Calculated properties

## Mg2Br3Cl (Cm)
PBE+D3(BJ) results
mean nearest-neighbour (NN) distance of bromine for a coordination number of 3: 2.661 angstrom
mean nearest-neighbour (NN) distance of chlorine for a coordination number of 3: 2.532 angstrom

## Mg2Zn2Br3Cl5 (P1)
PBE+D3(BJ) results
mean nearest-neighbour (NN) distance of bromine for a coordination number of 3: 2.621 angstrom